Relaxed structures from a DFT study of Cr at the (21-31) twin boundary in hcp Ru

They can include metastable forms and reference structures, such as a clean host or a free molecule. Learned potentials proposed many of the starting structures, and made any amorphous part.

A slab (CrRu167, net moment 4.8 μB), relaxed in r2SCAN with the first 24 atoms held:
168
Lattice="8.6692 6.1701 0 -6.474 6.1701 0 0 0 36.56" pbc="T T F"
Ru -3.426 5.297 16.71
Ru 1.621 5.297 16.71
Ru 6.669 5.297 16.71
Ru -2.357 2.965 16.772
Ru 2.691 2.965 16.772
Ru 1.265 9.135 16.772
Ru 0.242 3.263 17.549
Ru -1.184 9.433 17.549
Ru 3.864 9.433 17.549
Ru -5.107 6.9 17.895
Ru -0.059 6.9 17.895
Ru 4.989 6.9 17.895
Ru -2.416 6.271 18.692
Ru 2.632 6.271 18.692
Ru 7.679 6.271 18.692
Ru -1.924 2.556 19.03
Ru 3.123 2.556 19.03
Ru 1.697 8.726 19.03
Ru -0.541 4.71 19.712
Ru 4.506 4.71 19.712
Ru 3.08 10.88 19.712
Ru 0.541 2.297 19.809
Ru -0.885 8.467 19.809
Ru 4.162 8.467 19.809
Ru -5.607 5.982 6.497
Ru -0.559 5.982 6.497
Ru 4.488 5.982 6.496
Ru 0.576 3.576 6.623
Ru -0.851 9.746 6.623
Ru 4.197 9.746 6.623
Ru -1.929 3.941 7.256
Ru 3.119 3.941 7.256
Ru 1.692 10.111 7.256
Ru -0.891 1.531 7.42
Ru -2.317 7.701 7.42
Ru 2.731 7.701 7.42
Ru 1.646 1.752 8.11
Ru 0.22 7.922 8.11
Ru 5.268 7.922 8.11
Ru -3.785 5.565 8.198
Ru 1.263 5.565 8.198
Ru 6.31 5.565 8.198
Ru -1.262 5.819 8.944
Ru 3.785 5.819 8.944
Ru 2.359 11.989 8.944
Ru -0.165 3.411 9.081
Ru -1.591 9.581 9.081
Ru 3.457 9.581 9.081
Ru -2.7 3.725 9.815
Ru 2.348 3.725 9.815
Ru 0.921 9.895 9.815
Ru -3.04 7.486 9.978
Ru 2.008 7.486 9.978
Ru 7.056 7.486 9.978
Ru 0.909 1.616 10.702
Ru -0.517 7.786 10.702
Ru 4.53 7.786 10.702
Ru -4.491 5.386 10.828
Ru 0.557 5.386 10.828
Ru 5.604 5.386 10.828
Ru -1.967 5.671 11.559
Ru 3.081 5.671 11.559
Ru 1.655 11.841 11.559
Ru -0.89 3.261 11.707
Ru 4.158 3.26 11.707
Ru 2.732 9.431 11.707
Ru -3.419 3.568 12.402
Ru 1.629 3.568 12.402
Ru 0.202 9.738 12.402
Ru -3.765 7.316 12.572
Ru 1.283 7.316 12.571
Ru 6.331 7.316 12.572
Ru 0.184 1.429 13.315
Ru -1.242 7.599 13.315
Ru 3.806 7.599 13.315
Ru -5.232 5.205 13.444
Ru -0.184 5.205 13.444
Ru 4.863 5.205 13.444
Ru -2.7 5.505 14.168
Ru 2.348 5.504 14.168
Ru 7.395 5.504 14.168
Ru -1.617 3.084 14.281
Ru 3.431 3.084 14.281
Ru 2.004 9.254 14.281
Ru 0.881 3.382 14.972
Ru -0.545 9.553 14.972
Ru 4.503 9.553 14.972
Ru -4.456 7.173 15.224
Ru 0.592 7.173 15.223
Ru 5.639 7.173 15.224
Ru -0.496 1.285 15.956
Ru -0.884 5.07 16.049
Ru 4.163 5.07 16.049
Ru -1.922 7.455 15.956
Ru 3.125 7.455 15.956
Ru 2.737 11.239 16.049
Ru -3.024 4.407 20.519
Ru 2.024 4.407 20.518
Ru 0.597 10.577 20.519
Ru -4.125 6.785 20.628
Ru 0.923 6.786 20.628
Ru 5.971 6.786 20.628
Ru -0.169 0.356 21.377
Ru -1.595 6.526 21.378
Ru 3.452 6.526 21.377
Ru -1.253 2.748 21.596
Ru 3.794 2.748 21.593
Ru 2.368 8.918 21.593
Ru 1.266 2.453 22.278
Ru -0.16 8.624 22.277
Ru 4.887 8.623 22.279
Ru -4.869 4.862 22.369
Ru 0.178 4.862 22.368
Ru 5.226 4.862 22.37
Ru -2.346 4.566 23.112
Ru 2.701 4.566 23.11
Ru 1.276 10.735 23.111
Ru -3.411 6.968 23.263
Ru 1.637 6.969 23.259
Ru 6.682 6.968 23.259
Ru 0.538 0.504 23.982
Ru -0.887 6.673 23.98
Ru 4.16 6.674 23.983
Ru -0.538 2.927 24.156
Ru -1.963 9.094 24.152
Ru 3.082 9.094 24.153
Ru 1.99 2.625 24.86
Ru 0.566 8.792 24.86
Ru 5.61 8.794 24.861
Ru -4.139 5.032 24.993
Ru 0.911 5.029 24.994
Ru 5.959 5.029 24.989
Ru -1.616 4.744 25.733
Ru 3.437 4.739 25.726
Ru 2.009 10.912 25.73
Ru -2.682 7.143 25.863
Ru 2.361 7.138 25.867
Ru 7.413 7.145 25.865
Ru -0.164 6.845 26.584
Ru 4.89 6.843 26.581
Ru -5.208 6.851 26.583
Ru 0.174 3.08 26.736
Ru -1.244 9.256 26.747
Ru 3.799 9.255 26.747
Ru -2.333 2.769 27.475
Ru 2.712 2.772 27.483
Ru 1.282 8.945 27.477
Ru -3.434 5.175 27.61
Ru 1.621 5.194 27.606
Ru 6.668 5.18 27.615
Ru 4.14 4.925 28.346
Ru -0.516 1.126 28.447
Ru -0.903 4.92 28.367
Ru 3.098 7.289 28.449
Ru 2.721 11.094 28.357
Ru -1.956 7.29 28.454
Ru -4.474 7.041 29.137
Ru 5.607 7.042 29.133
Ru 0.562 7.055 29.137
Ru -0.475 9.471 29.304
Ru 4.568 9.468 29.297
Cr 0.923 3.301 29.35
Ru 3.454 2.958 29.94
Ru 2.014 9.105 29.947
Ru -1.638 2.932 29.959
Ru -2.71 5.341 30.069
Ru 2.32 5.33 30.064
Ru 7.378 5.353 30.066

A slab (CrRu168, net moment 9.6 μB), relaxed in r2SCAN with the first 24 atoms held:
169
Lattice="8.6692 6.1701 0 -6.474 6.1701 0 0 0 36.56" pbc="T T F"
Ru -3.426 5.297 16.71
Ru 1.621 5.297 16.71
Ru 6.669 5.297 16.71
Ru -2.357 2.965 16.772
Ru 2.691 2.965 16.772
Ru 1.265 9.135 16.772
Ru 0.242 3.263 17.549
Ru -1.184 9.433 17.549
Ru 3.864 9.433 17.549
Ru -5.107 6.9 17.895
Ru -0.059 6.9 17.895
Ru 4.989 6.9 17.895
Ru -2.416 6.271 18.692
Ru 2.632 6.271 18.692
Ru 7.679 6.271 18.692
Ru -1.924 2.556 19.03
Ru 3.123 2.556 19.03
Ru 1.697 8.726 19.03
Ru -0.541 4.71 19.712
Ru 4.506 4.71 19.712
Ru 3.08 10.88 19.712
Ru 0.541 2.297 19.809
Ru -0.885 8.467 19.809
Ru 4.162 8.467 19.809
Cr 1.909 5.77 5.745
Ru -5.607 5.98 6.488
Ru -0.618 5.971 6.474
Ru 4.545 6.021 6.467
Ru 0.555 3.568 6.596
Ru -0.876 9.761 6.614
Ru 4.202 9.75 6.622
Ru 3.093 3.938 7.227
Ru -1.937 3.917 7.258
Ru 1.7 10.096 7.262
Ru -0.902 1.505 7.422
Ru -2.328 7.716 7.422
Ru 2.737 7.688 7.391
Ru 1.639 1.766 8.1
Ru 0.216 7.931 8.094
Ru 5.262 7.915 8.113
Ru -3.782 5.571 8.195
Ru 1.236 5.562 8.217
Ru 6.335 5.554 8.225
Ru 3.793 5.825 8.919
Ru 2.362 11.986 8.945
Ru -1.273 5.816 8.955
Ru -0.168 3.414 9.085
Ru -1.586 9.585 9.084
Ru 3.465 9.591 9.1
Ru -2.699 3.727 9.818
Ru 2.347 3.731 9.814
Ru 0.925 9.889 9.816
Ru -3.041 7.494 9.974
Ru 2.01 7.487 9.974
Ru 7.056 7.482 9.98
Ru 0.909 1.619 10.695
Ru -0.513 7.785 10.693
Ru 4.528 7.786 10.702
Ru -4.491 5.385 10.824
Ru 0.551 5.383 10.843
Ru 5.601 5.384 10.827
Ru -1.973 5.672 11.556
Ru 3.08 5.671 11.554
Ru 1.654 11.841 11.559
Ru -0.888 3.261 11.706
Ru 4.159 3.262 11.704
Ru 2.732 9.43 11.708
Ru -3.418 3.567 12.403
Ru 1.629 3.566 12.405
Ru 0.203 9.739 12.403
Ru -3.767 7.317 12.571
Ru 1.284 7.317 12.57
Ru 6.329 7.315 12.572
Ru 0.183 1.429 13.315
Ru -1.243 7.601 13.313
Ru 3.805 7.599 13.316
Ru -5.232 5.207 13.444
Ru -0.186 5.207 13.445
Ru 4.862 5.206 13.444
Ru -2.7 5.505 14.167
Ru 2.347 5.505 14.167
Ru 7.394 5.504 14.167
Ru -1.617 3.085 14.282
Ru 3.432 3.085 14.281
Ru 2.004 9.255 14.283
Ru 0.882 3.383 14.971
Ru -0.545 9.553 14.971
Ru 4.503 9.553 14.971
Ru -4.456 7.173 15.222
Ru 0.591 7.173 15.222
Ru 5.639 7.173 15.223
Ru -0.496 1.286 15.954
Ru -0.885 5.069 16.049
Ru 4.163 5.07 16.048
Ru -1.923 7.455 15.954
Ru 3.126 7.455 15.955
Ru 2.737 11.24 16.048
Ru -3.024 4.407 20.518
Ru 2.024 4.407 20.518
Ru 0.597 10.577 20.519
Ru -4.125 6.786 20.627
Ru 0.923 6.786 20.627
Ru 5.971 6.786 20.627
Ru -0.169 0.356 21.377
Ru -1.595 6.525 21.377
Ru 3.452 6.526 21.377
Ru -1.253 2.749 21.593
Ru 3.794 2.749 21.593
Ru 2.368 8.919 21.593
Ru 1.266 2.454 22.278
Ru -0.161 8.624 22.278
Ru 4.887 8.624 22.278
Ru -4.869 4.862 22.37
Ru 0.178 4.862 22.37
Ru 5.226 4.862 22.37
Ru -2.346 4.566 23.112
Ru 2.702 4.566 23.112
Ru 1.276 10.736 23.112
Ru -3.411 6.968 23.261
Ru 1.637 6.968 23.261
Ru 6.684 6.968 23.261
Ru 0.538 0.504 23.982
Ru -0.888 6.674 23.982
Ru 4.16 6.674 23.982
Ru -0.539 2.925 24.153
Ru -1.965 9.095 24.153
Ru 3.083 9.095 24.152
Ru 1.989 2.623 24.86
Ru 0.563 8.793 24.86
Ru 5.611 8.793 24.86
Ru -4.138 5.031 24.992
Ru 0.91 5.031 24.992
Ru 5.958 5.031 24.992
Ru -1.613 4.742 25.731
Ru 3.434 4.742 25.731
Ru 2.008 10.912 25.731
Ru -2.683 7.146 25.862
Ru 2.365 7.146 25.862
Ru 7.412 7.146 25.862
Ru -5.206 6.845 26.582
Ru -0.158 6.845 26.582
Ru 4.889 6.845 26.582
Ru 0.179 3.086 26.747
Ru -1.247 9.256 26.747
Ru 3.801 9.256 26.747
Ru -2.333 2.772 27.479
Ru 2.715 2.772 27.479
Ru 1.288 8.942 27.479
Ru -3.43 5.179 27.616
Ru 1.618 5.178 27.616
Ru 6.666 5.178 27.616
Ru -0.52 1.114 28.45
Ru -0.904 4.925 28.359
Ru 4.144 4.925 28.359
Ru -1.947 7.284 28.45
Ru 3.101 7.284 28.45
Ru 2.717 11.095 28.359
Ru -4.483 7.058 29.142
Ru 0.564 7.058 29.142
Ru 5.612 7.058 29.142
Ru 0.95 3.299 29.303
Ru -0.476 9.469 29.303
Ru 4.572 9.469 29.303
Ru -1.595 2.935 29.938
Ru 3.453 2.935 29.938
Ru 2.026 9.105 29.938
Ru -2.726 5.341 30.063
Ru 2.322 5.341 30.063
Ru 7.37 5.341 30.063

A slab (CrRu167, net moment 9.7 μB), relaxed in r2SCAN with the first 24 atoms held:
168
Lattice="8.6692 6.1701 0 -6.474 6.1701 0 0 0 36.56" pbc="T T F"
Ru -3.426 5.297 16.71
Ru 1.621 5.297 16.71
Ru 6.669 5.297 16.71
Ru -2.357 2.965 16.772
Ru 2.691 2.965 16.772
Ru 1.265 9.135 16.772
Ru 0.242 3.263 17.549
Ru -1.184 9.433 17.549
Ru 3.864 9.433 17.549
Ru -5.107 6.9 17.895
Ru -0.059 6.9 17.895
Ru 4.989 6.9 17.895
Ru -2.416 6.271 18.692
Ru 2.632 6.271 18.692
Ru 7.679 6.271 18.692
Ru -1.924 2.556 19.03
Ru 3.123 2.556 19.03
Ru 1.697 8.726 19.03
Ru -0.541 4.71 19.712
Ru 4.506 4.71 19.712
Ru 3.08 10.88 19.712
Ru 0.541 2.297 19.809
Ru -0.885 8.467 19.809
Ru 4.162 8.467 19.809
Ru -5.607 5.982 6.497
Ru -0.559 5.982 6.497
Ru 4.488 5.982 6.497
Ru 0.576 3.576 6.623
Ru -0.851 9.746 6.623
Ru 4.197 9.746 6.623
Ru -1.929 3.941 7.256
Ru 3.119 3.941 7.256
Ru 1.692 10.111 7.256
Ru -0.891 1.531 7.42
Ru -2.317 7.701 7.42
Ru 2.73 7.701 7.42
Ru 1.646 1.753 8.11
Ru 0.22 7.923 8.11
Ru 5.268 7.923 8.11
Ru -3.785 5.565 8.198
Ru 1.263 5.565 8.198
Ru 6.31 5.565 8.198
Ru -1.262 5.819 8.944
Ru 3.785 5.819 8.944
Ru 2.359 11.989 8.944
Ru -0.165 3.411 9.081
Ru -1.591 9.581 9.081
Ru 3.457 9.581 9.081
Ru -2.7 3.725 9.815
Ru 2.347 3.725 9.815
Ru 0.921 9.895 9.815
Ru -3.04 7.487 9.978
Ru 2.008 7.486 9.978
Ru 7.055 7.487 9.978
Ru 0.909 1.616 10.702
Ru -0.517 7.786 10.702
Ru 4.53 7.786 10.702
Ru -4.491 5.386 10.828
Ru 0.556 5.386 10.828
Ru 5.604 5.386 10.828
Ru -1.967 5.671 11.559
Ru 3.081 5.671 11.559
Ru 1.655 11.841 11.559
Ru -0.89 3.261 11.707
Ru 4.158 3.261 11.707
Ru 2.732 9.431 11.707
Ru -3.419 3.568 12.402
Ru 1.629 3.568 12.402
Ru 0.202 9.738 12.402
Ru -3.765 7.316 12.572
Ru 1.283 7.316 12.572
Ru 6.331 7.316 12.572
Ru 0.184 1.429 13.315
Ru -1.242 7.599 13.315
Ru 3.806 7.599 13.315
Ru -5.232 5.205 13.444
Ru -0.184 5.205 13.444
Ru 4.863 5.205 13.444
Ru -2.7 5.505 14.168
Ru 2.348 5.504 14.168
Ru 7.395 5.505 14.168
Ru -1.617 3.084 14.281
Ru 3.431 3.084 14.281
Ru 2.004 9.254 14.281
Ru 0.881 3.383 14.972
Ru -0.545 9.553 14.972
Ru 4.503 9.553 14.972
Ru -4.456 7.173 15.224
Ru 0.592 7.173 15.223
Ru 5.639 7.173 15.224
Ru -0.496 1.285 15.956
Ru -0.885 5.069 16.049
Ru 4.163 5.07 16.049
Ru -1.922 7.455 15.956
Ru 3.125 7.455 15.956
Ru 2.737 11.24 16.049
Ru -3.024 4.407 20.518
Ru 2.024 4.406 20.519
Ru 0.597 10.577 20.518
Ru -4.125 6.786 20.629
Ru 0.922 6.785 20.627
Ru 5.971 6.785 20.627
Ru -0.168 0.356 21.379
Ru -1.596 6.525 21.377
Ru 3.452 6.525 21.378
Ru -1.253 2.749 21.593
Ru 3.795 2.748 21.595
Ru 2.369 8.919 21.593
Ru 1.267 2.454 22.282
Ru -0.16 8.624 22.277
Ru 4.888 8.623 22.278
Ru -4.869 4.861 22.369
Ru 0.178 4.862 22.37
Ru 5.226 4.862 22.37
Ru -2.345 4.566 23.111
Ru 2.702 4.566 23.11
Ru 1.276 10.736 23.111
Ru -3.411 6.969 23.262
Ru 1.636 6.968 23.261
Ru 6.684 6.967 23.261
Ru 0.538 0.503 23.98
Ru -0.889 6.672 23.982
Ru 4.161 6.675 23.98
Ru -0.537 2.924 24.155
Ru -1.964 9.094 24.152
Ru 3.082 9.095 24.152
Ru 1.992 2.62 24.872
Ru 0.562 8.795 24.861
Ru 5.609 8.791 24.86
Ru -4.137 5.031 24.991
Ru 0.912 5.03 24.989
Ru 5.956 5.031 24.991
Ru -1.613 4.744 25.732
Ru 3.437 4.738 25.734
Ru 2.006 10.911 25.726
Ru -2.682 7.146 25.87
Ru 2.362 7.146 25.863
Ru 7.413 7.146 25.857
Ru -5.208 6.844 26.586
Ru -0.157 6.848 26.572
Ru 4.89 6.844 26.585
Ru 0.174 3.084 26.75
Ru 3.802 9.254 26.742
Ru -1.253 9.259 26.755
Ru -2.335 2.768 27.478
Ru 2.71 2.783 27.473
Ru 1.298 8.941 27.468
Ru -3.432 5.178 27.611
Ru 1.619 5.178 27.601
Ru 6.664 5.176 27.62
Ru -0.531 1.109 28.445
Ru -0.908 4.928 28.36
Ru 4.131 4.923 28.355
Ru 3.107 7.281 28.446
Ru 2.722 11.094 28.354
Ru -1.932 7.292 28.46
Ru -4.508 7.034 29.139
Ru 0.559 7.06 29.136
Ru 5.616 7.059 29.148
Ru 0.947 3.331 29.317
Ru -0.429 9.458 29.282
Ru 4.572 9.469 29.305
Ru -1.596 2.938 29.932
Ru 2.053 9.092 29.94
Cr 3.502 2.937 30.002
Ru -2.739 5.346 30.063
Ru 2.246 5.329 30.064
Ru 7.382 5.346 30.061

A slab (CrRu167, net moment 0.2 μB), relaxed in r2SCAN with the first 24 atoms held:
168
Lattice="8.6692 6.1701 0 -6.474 6.1701 0 0 0 36.56" pbc="T T F"
Ru -3.426 5.297 16.71
Ru 1.621 5.297 16.71
Ru 6.669 5.297 16.71
Ru -2.357 2.965 16.772
Ru 2.691 2.965 16.772
Ru 1.265 9.135 16.772
Ru 0.242 3.263 17.549
Ru -1.184 9.433 17.549
Ru 3.864 9.433 17.549
Ru -5.107 6.9 17.895
Ru -0.059 6.9 17.895
Ru 4.989 6.9 17.895
Ru -2.416 6.271 18.692
Ru 2.632 6.271 18.692
Ru 7.679 6.271 18.692
Ru -1.924 2.556 19.03
Ru 3.123 2.556 19.03
Ru 1.697 8.726 19.03
Ru -0.541 4.71 19.712
Ru 4.506 4.71 19.712
Ru 3.08 10.88 19.712
Ru 0.541 2.297 19.809
Ru -0.885 8.467 19.809
Ru 4.162 8.467 19.809
Ru -5.608 5.984 6.496
Ru -0.558 5.985 6.494
Ru 4.486 5.987 6.494
Ru 0.581 3.579 6.623
Ru -0.849 9.741 6.618
Ru 4.19 9.738 6.617
Ru -1.927 3.941 7.257
Ru 3.12 3.945 7.255
Ru 1.693 10.114 7.256
Ru -0.892 1.53 7.419
Ru -2.324 7.699 7.423
Ru 2.722 7.699 7.425
Ru 1.645 1.749 8.11
Ru 0.218 7.922 8.114
Ru 5.268 7.924 8.111
Ru -3.783 5.562 8.196
Ru 1.264 5.565 8.198
Ru 6.31 5.566 8.197
Ru -1.262 5.818 8.943
Ru 3.785 5.819 8.943
Ru 2.359 11.99 8.944
Ru -0.164 3.41 9.082
Ru -1.591 9.583 9.081
Ru 3.455 9.583 9.081
Ru -2.701 3.725 9.814
Ru 2.347 3.724 9.815
Ru 0.92 9.895 9.814
Ru -3.04 7.486 9.977
Ru 2.008 7.486 9.979
Ru 7.056 7.487 9.978
Ru 0.909 1.616 10.703
Ru -0.518 7.786 10.702
Ru 4.531 7.787 10.702
Ru -4.492 5.385 10.828
Ru 0.557 5.385 10.828
Ru 5.604 5.386 10.828
Ru -1.967 5.671 11.559
Ru 3.081 5.671 11.559
Ru 1.655 11.841 11.559
Ru -0.89 3.261 11.706
Ru 4.159 3.26 11.706
Ru 2.732 9.431 11.706
Ru -3.419 3.568 12.402
Ru 1.629 3.568 12.402
Ru 0.202 9.739 12.402
Ru -3.765 7.316 12.572
Ru 1.282 7.316 12.572
Ru 6.33 7.316 12.571
Ru 0.184 1.429 13.315
Ru -1.242 7.599 13.315
Ru 3.805 7.599 13.315
Ru -5.232 5.205 13.444
Ru -0.184 5.205 13.444
Ru 4.863 5.205 13.444
Ru -2.7 5.504 14.168
Ru 2.348 5.505 14.168
Ru 7.395 5.505 14.168
Ru -1.617 3.084 14.281
Ru 3.431 3.084 14.281
Ru 2.004 9.254 14.281
Ru 0.881 3.382 14.972
Ru -0.545 9.553 14.972
Ru 4.503 9.553 14.972
Ru -4.456 7.173 15.223
Ru 0.592 7.173 15.223
Ru 5.639 7.173 15.223
Ru -0.496 1.285 15.957
Ru -0.884 5.069 16.049
Ru 4.163 5.07 16.049
Ru -1.922 7.455 15.956
Ru 3.125 7.455 15.956
Ru 2.737 11.24 16.049
Ru -3.024 4.407 20.519
Ru 2.024 4.406 20.521
Ru 0.597 10.577 20.518
Ru -4.125 6.786 20.628
Ru 0.923 6.786 20.63
Ru 5.971 6.786 20.627
Ru -0.169 0.355 21.377
Ru -1.595 6.525 21.379
Ru 3.453 6.526 21.377
Ru -1.253 2.75 21.594
Ru 3.794 2.749 21.593
Ru 2.368 8.919 21.593
Ru 1.266 2.455 22.279
Ru -0.16 8.625 22.278
Ru 4.888 8.624 22.277
Ru -4.869 4.861 22.371
Ru 0.179 4.862 22.374
Ru 5.226 4.863 22.369
Ru -2.345 4.567 23.113
Ru 2.701 4.567 23.112
Ru 1.276 10.736 23.109
Ru -3.411 6.969 23.259
Ru 1.637 6.968 23.26
Ru 6.684 6.968 23.261
Ru 0.539 0.504 23.98
Ru -0.886 6.673 23.982
Ru 4.159 6.674 23.981
Ru -0.539 2.926 24.151
Ru -1.964 9.095 24.152
Ru 3.083 9.096 24.151
Ru 1.989 2.624 24.862
Ru 0.564 8.792 24.859
Ru 5.611 8.794 24.861
Ru -4.138 5.029 24.991
Ru 0.914 5.033 25.005
Ru 5.959 5.03 24.991
Ru -1.614 4.743 25.732
Ru 3.437 4.74 25.735
Ru 2.01 10.911 25.73
Ru -2.684 7.147 25.862
Ru 2.368 7.142 25.873
Ru 7.412 7.144 25.859
Ru -5.205 6.844 26.581
Ru -0.166 6.849 26.588
Ru 4.893 6.845 26.576
Ru -1.249 9.249 26.745
Ru 3.797 9.252 26.746
Ru 0.179 3.087 26.751
Ru -2.338 2.775 27.479
Ru 2.711 2.776 27.475
Ru 1.279 8.952 27.477
Ru -3.427 5.174 27.616
Ru 1.612 5.176 27.611
Ru 6.669 5.187 27.612
Ru -0.522 1.115 28.447
Ru -0.892 4.921 28.365
Ru 4.15 4.918 28.353
Ru -1.956 7.282 28.442
Ru 3.105 7.298 28.443
Ru 2.715 11.094 28.353
Ru -4.484 7.034 29.139
Ru 0.547 7.089 29.133
Ru 5.601 7.055 29.133
Ru 0.934 3.239 29.293
Ru -0.484 9.497 29.31
Ru 4.574 9.473 29.304
Ru 3.463 2.92 29.933
Ru 2.014 9.107 29.934
Ru -1.611 2.919 29.952
Ru -2.718 5.351 30.066
Cr 2.302 5.359 30.145
Ru 7.377 5.359 30.066

A slab (CrRu167, net moment 0.4 μB), relaxed in r2SCAN with the first 24 atoms held:
168
Lattice="8.6692 6.1701 0 -6.474 6.1701 0 0 0 36.56" pbc="T T F"
Ru -3.426 5.297 16.71
Ru 1.621 5.297 16.71
Ru 6.669 5.297 16.71
Ru -2.357 2.965 16.772
Ru 2.691 2.965 16.772
Ru 1.265 9.135 16.772
Ru 0.242 3.263 17.549
Ru -1.184 9.433 17.549
Ru 3.864 9.433 17.549
Ru -5.107 6.9 17.895
Ru -0.059 6.9 17.895
Ru 4.989 6.9 17.895
Ru -2.416 6.271 18.692
Ru 2.632 6.271 18.692
Ru 7.679 6.271 18.692
Ru -1.924 2.556 19.03
Ru 3.123 2.556 19.03
Ru 1.697 8.726 19.03
Ru -0.541 4.71 19.712
Ru 4.506 4.71 19.712
Ru 3.08 10.88 19.712
Ru 0.541 2.297 19.809
Ru -0.885 8.467 19.809
Ru 4.162 8.467 19.809
Ru -5.608 5.984 6.496
Ru -0.558 5.985 6.494
Ru 4.486 5.987 6.494
Ru 0.581 3.579 6.623
Ru -0.849 9.741 6.618
Ru 4.19 9.738 6.617
Ru -1.927 3.941 7.257
Ru 3.12 3.945 7.255
Ru 1.693 10.114 7.256
Ru -0.892 1.53 7.419
Ru -2.324 7.699 7.423
Ru 2.721 7.699 7.425
Ru 1.645 1.749 8.11
Ru 0.218 7.922 8.115
Ru 5.268 7.924 8.111
Ru -3.783 5.562 8.196
Ru 1.264 5.565 8.199
Ru 6.31 5.566 8.197
Ru -1.263 5.818 8.943
Ru 3.785 5.819 8.943
Ru 2.359 11.99 8.944
Ru -0.165 3.41 9.082
Ru -1.592 9.583 9.081
Ru 3.455 9.583 9.081
Ru -2.701 3.725 9.814
Ru 2.347 3.724 9.815
Ru 0.919 9.895 9.814
Ru -3.04 7.486 9.977
Ru 2.008 7.486 9.979
Ru 7.055 7.487 9.978
Ru 0.909 1.616 10.703
Ru -0.518 7.786 10.702
Ru 4.531 7.787 10.702
Ru -4.492 5.385 10.828
Ru 0.557 5.385 10.828
Ru 5.604 5.386 10.828
Ru -1.967 5.671 11.559
Ru 3.081 5.671 11.559
Ru 1.655 11.841 11.559
Ru -0.89 3.261 11.706
Ru 4.158 3.26 11.706
Ru 2.732 9.431 11.706
Ru -3.419 3.568 12.402
Ru 1.629 3.568 12.402
Ru 0.202 9.739 12.402
Ru -3.765 7.316 12.572
Ru 1.282 7.316 12.572
Ru 6.33 7.316 12.571
Ru 0.184 1.429 13.315
Ru -1.243 7.599 13.315
Ru 3.805 7.599 13.315
Ru -5.232 5.205 13.444
Ru -0.185 5.205 13.444
Ru 4.863 5.206 13.444
Ru -2.7 5.505 14.168
Ru 2.348 5.504 14.168
Ru 7.395 5.505 14.168
Ru -1.617 3.084 14.281
Ru 3.431 3.084 14.281
Ru 2.004 9.254 14.281
Ru 0.881 3.382 14.972
Ru -0.545 9.553 14.972
Ru 4.503 9.553 14.972
Ru -4.456 7.173 15.223
Ru 0.591 7.173 15.223
Ru 5.639 7.173 15.223
Ru -0.496 1.285 15.956
Ru -0.884 5.069 16.049
Ru 4.163 5.07 16.049
Ru -1.923 7.455 15.956
Ru 3.125 7.455 15.956
Ru 2.737 11.24 16.049
Ru -3.025 4.407 20.518
Ru 2.023 4.406 20.519
Ru 0.597 10.577 20.518
Ru -4.125 6.786 20.629
Ru 0.923 6.785 20.627
Ru 5.971 6.785 20.627
Ru -0.168 0.356 21.379
Ru -1.596 6.525 21.377
Ru 3.452 6.525 21.378
Ru -1.253 2.749 21.593
Ru 3.794 2.748 21.595
Ru 2.368 8.919 21.593
Ru 1.267 2.454 22.282
Ru -0.161 8.624 22.277
Ru 4.888 8.623 22.279
Ru -4.869 4.861 22.369
Ru 0.178 4.861 22.37
Ru 5.226 4.862 22.37
Ru -2.346 4.566 23.11
Ru 2.701 4.566 23.11
Ru 1.276 10.736 23.11
Ru -3.411 6.969 23.262
Ru 1.636 6.968 23.261
Ru 6.684 6.967 23.261
Ru 0.538 0.503 23.98
Ru -0.889 6.672 23.982
Ru 4.16 6.675 23.98
Ru -0.537 2.924 24.154
Ru -1.964 9.094 24.152
Ru 3.082 9.095 24.152
Ru 1.991 2.62 24.872
Ru 0.562 8.795 24.861
Ru 5.609 8.791 24.861
Ru -4.137 5.031 24.991
Ru 0.911 5.029 24.989
Ru 5.956 5.031 24.991
Ru -1.613 4.743 25.731
Ru 3.437 4.738 25.734
Ru 2.007 10.911 25.727
Ru -2.682 7.147 25.869
Ru 2.361 7.145 25.862
Ru 7.413 7.146 25.859
Ru -5.208 6.843 26.587
Ru -0.158 6.847 26.572
Ru 4.889 6.841 26.587
Ru 0.174 3.084 26.75
Ru 3.801 9.253 26.745
Ru -1.254 9.259 26.755
Ru -2.335 2.772 27.481
Ru 2.711 2.785 27.471
Ru 1.298 8.941 27.469
Ru -3.431 5.176 27.611
Ru 1.619 5.181 27.602
Ru 6.662 5.175 27.62
Ru -0.534 1.113 28.443
Ru -0.907 4.928 28.357
Ru 4.131 4.92 28.354
Ru 3.103 7.279 28.444
Ru 2.72 11.096 28.354
Ru -1.934 7.292 28.457
Ru -4.511 7.035 29.135
Ru 0.559 7.058 29.14
Ru 5.607 7.055 29.144
Ru 0.952 3.325 29.314
Ru -0.431 9.456 29.28
Ru 4.573 9.476 29.305
Ru -1.601 2.928 29.947
Ru 2.059 9.096 29.942
Cr 3.493 2.924 30.012
Ru 2.252 5.328 30.062
Ru 7.38 5.35 30.064
Ru -2.729 5.352 30.057
